{"formula": "isolated slab with 5 metal-atom layers built from bulk antipolar Pbca HfO2 in the (210) orientation", "case": "indexed on a 10.0 × 5.2 × 5.0 Å cell, bare", "xc": "r2SCAN+rVV10", "remark": "not checked against measurements", "specific surface energy (mean of both faces) [J m⁻²]": 2.2, "total energy relative to the bulk m-phase (P21/c) [meV per cation]": 1012.2, "energy of the parent bulk crystal relative to the bulk monoclinic (P21/c) phase [meV per cation]": 24.0, "absolute vacuum-level difference between the two surfaces [eV]": 0.09}